r2SCAN+SOC gives RuRh4Al5 (1 1 0) [No. 123] (film 6.3 angstroms in thickness) a density of states within about 0.2 eV of the Fermi level of 0.473 states/eV per atom.
PET-OMat-S (machine-learned potential) gives silver lanthanum double tungstate [No. 82] a shear modulus (Hill average) of 15.96 GPa, a Young's modulus (Hill average) of 44.47 GPa, an elastic constant C11 of 107.4 GPa, an elastic constant C12 of 62.64 GPa, an elastic constant C13 of 47.83 GPa and an elastic constant C33 of 96.32 GPa.
DFT-r2SCAN gives NaCaP (1 1 0) [No. 216] (film 19.0 angstroms in thickness) an electron affinity of 2.2 eV.
r2SCAN+rVV10 gives Cs2FeH4 [No. 139] a net moment of 0.3 μB per atom.
DFT-r2SCAN predicts that a neutral Ni antisite on the P site (NiP) in SrNi6P2 [No. 123] (36-atom simulation cell) (remark: doubtful) has a net spin moment of the cell of 7.938 μB.
DFT-PBEsol gives Ge4S2SeTe (0 1 0) [No. 11] (film 7.8 angstroms in thickness) an ionization potential of 4.7 eV.
SCAN gives YSc3Rh4Te4 [No. 215] (remark: doubtful: it includes the strain energy of another functional's geometry) an energy of formation of -1.3 eV per atom.
DFT-PBEsol predicts that a neutral La vacancy (next to 4 Sb and 2 Se) in La2SbSe [P4/mmm] (32-atom cell, from the pure elements) has a defect formation energy of 3.5 eV.